Compound & System & Functional & Remark & Longest intra-adsorbate W-F bond length [Å] \\
\hline
WF6 adsorbed on (112)-oriented, Si-terminated tetragonal WSi2 after prior adsorption of 6.4 Cl atoms/nm² & 1.24 nm² cell & rev-vdW-DF2 & the surface itself rearranges; the layer has a lower arrangement that the search missed; may include a further rebuilding of the surface & 1.86 \\